grain-boundary diffusion of Sn along the (112̄1)[11̄00] symmetric tilt boundary of hcp Ru / GGA-PBEsol (remark: the same calculation in r2SCAN missed its lab check) / E_m of the Sn–vacancy complex on Ru sites, ∥ [11̄00]: 1.96 eV / E_m of the Sn–vacancy complex on Ru sites, ∥ [112̄6̄]: 1.96 eV